We ran DD-PBE0 on SnS₂O₈ [C2/m] and found that its absorption edge at α = 10 μm⁻¹ is 7.657 eV, its 589 nm reflectivity is 5.274 %, its optical constant n at 589 nm is 1.596, its Im(ñ) at 589 nm is 0.000, its optical constant n at 193 nm is 1.740 and its Im(ñ) at 193 nm is 0.000. We ran HSEsol on TlAlPo2 [I4/mcm] (+4.5% biaxial strain in the (001) plane) and found that its absorption edge at α = 10 μm⁻¹ is 1.806 eV, its 589 nm reflectivity is 36.30 %, its optical constant n at 589 nm is 3.920, its Im(ñ) at 589 nm is 0.640, its optical constant n at 193 nm is 1.272 and its Im(ñ) at 193 nm is 2.237. We ran PBEsol on Li₃AgLu₄S₈ [P3̄m1] and found that its absorption edge at α = 10 μm⁻¹ is 2.349 eV, its 589 nm reflectivity is 28.95 %, its optical constant n at 589 nm is 3.312, its Im(ñ) at 589 nm is 0.233, its optical constant n at 193 nm is 2.448 and its Im(ñ) at 193 nm is 1.762. We ran HSE06 on InAl₅P₂As₄ [P3m1] and found that its absorption edge at α = 10 μm⁻¹ is 3.397 eV, its 589 nm reflectivity is 25.41 %, its optical constant n at 589 nm is 3.033, its Im(ñ) at 589 nm is 0.004, its optical constant n at 193 nm is 1.950 and its Im(ñ) at 193 nm is 2.778.